oxygen adsorbed on Th(111) strained by -3%
functional: the mean of r2SCAN and BEEF-vdW
remark: may be unconverged
ΔWF at 1/4 ML coverage: 0.00 eV